Computed values

Within PBE+D3(BJ), TiMoTe$_4$ [P2$_1$/m, No. 11] ((001) biaxial strain, ε = -1.5%) is found to have an electronic DOS in a window of about ±0.4 eV centered on the Fermi energy of 0.458 states/eV per atom, a strain energy of 4.679 meV/atom and a mean in-plane stress σ$_∥$ (positive = tensile) of -1.731 GPa.
Within PBE+D3, Ag$_2$S [Pn$\bar{3}$m, No. 224] (remark: doubtful) is found to have an elastic stiffness constant C$_{44}$ of 4.38 GPa and a Poisson's ratio ν$_H$ in the Hill approximation of 0.476.
Within PBEsol, Ga$_2$AlN$_3$ [P6$_3$mc, No. 186] ((10$\bar{1}$0) biaxial strain, ε$_∥$ = -3%, ε$_⊥$ = 0) is found to have an electron band mass of 0.24 m_0.
Within r2SCAN, GaB$_5$N$_5$As [P3m1, No. 156] (lattice parameters set to GaB$_5$N$_5$P values) is found to have an electronic DOS in a window of about ±0.4 eV centered on the Fermi energy of 0.272 states/eV per atom.
TaWC2 [P4/mmm] was studied in r2SCAN, where its bulk modulus B equals 360 GPa.
Within LDA, ordered InP$_{0.5}$As$_{0.5}$ [P3m1, No. 156] is found to have a bulk modulus B of 61 GPa.
Within PBE, MnFe2Co [C2/m] (-2.4% uniaxial strain along [100]) is found to have an average volume per atom of 11.3 A^3/atom.
Within PET-OMat-S (machine-learned potential), SnSi$_5$ [Imm2, No. 44] (lattice parameters set to GeSi$_5$ values) is found to have a VRH shear modulus G of 48.47 GPa and a Hill Young's modulus E$_H$ of 125.8 GPa.